r2SCAN+rVV10 gives Tb2Ti2O7 (Fd-3m) a D_calc of 6.79 g/cm³ and a ΔE vs. competing phases of 14 meV per atom. Experimentally, Tb2Ti2O7 (Fd-3m) has a density of 6700 kg/m³. r²SCAN predicts that Sr2La8ZrSi5O26 (P1) has a D_calc of 5.28 g/cm³, a ΔE vs. competing phases of 46 meV per atom and a cohesive energy per atom of 6.83 eV atom⁻¹. r2SCAN+rVV10 gives HgCdTe2 (P-4m2) a D_calc of 6.80 g/cm³, a ΔE vs. competing phases of 5 meV per atom and a cohesive energy per atom of 2.10 eV atom⁻¹. r²SCAN gives PtAg5 (C2/m) a D_calc of 12.08 g/cm³, a ΔE vs. competing phases of 11 meV per atom, a cohesive energy per atom of 3.36 eV atom⁻¹ and a DOS(EF) of 0.29 per eV per atom. GGA-PBEsol predicts that Sc4Bi3Te (Cmmm) has a D_calc of 7.53 g/cm³, a ΔE vs. competing phases of 10 meV per atom and a DOS(EF) of 0.34 per eV per atom. r²SCAN predicts that TaVW (P4/nmm) has a D_calc of 14.62 g/cm³, a ΔE vs. competing phases of 126 meV per atom, a cohesive energy per atom of 6.89 eV atom⁻¹ and a DOS(EF) of 0.99 per eV per atom. r²SCAN gives metamunirite (sodium vanadium trioxide) a D_calc of 2.96 g/cm³, a ΔE vs. competing phases of 10 meV per atom and a cohesive energy per atom of 5.35 eV atom⁻¹. When NaVO3 (Pnma) is measured, the density is 2.92 g/cm³ (β, metamunirite, calculated from unit cell, X-ray). r2SCAN+rVV10 gives Cd12Zn4TeSe15 (R3m) a D_calc of 5.59 g/cm³, a ΔE vs. competing phases of 13 meV per atom and a cohesive energy per atom of 2.78 eV atom⁻¹.